non-crystalline InGaZnO4 formed by cooling at 3 kelvin per picosecond, random O atom, without defects by r2SCAN with a full core hole (remark: such values missed their lab check; a learned potential made the glass) → 32-site average of the O K-shell photoabsorption threshold E_th (0.25 Mb crossing, 1 eV smearing, calibrated to the experimental ZnO peak position) 532.23 eV, O K-edge XANES onset energy (minimum across 32 sites, 0.25 Mb cross-section criterion, 1 eV broadening, energy scale aligned with the measured ZnO peak) 530.99 eV, O K-edge XAS leading-edge position at a cross section of 0.25 Mb, maximum over 32 absorbing sites, with 1 eV broadening and energies calibrated to the measured ZnO peak 533.50 eV, O K-edge NEXAFS onset scatter (1σ, N = 32 sites) 0.50 eV, O K-edge absorption onset averaged over the 6 sites bonded to 2 Ga and 1 Zn (0.25 Mb threshold, 1 eV broadening, calibrated to the measured ZnO peak) 532.65 eV, O K-edge absorption onset averaged over the 3 sites bonded to 1 Ga and 2 Zn (0.25 Mb threshold, 1 eV broadening, calibrated to the measured ZnO peak) 532.28 eV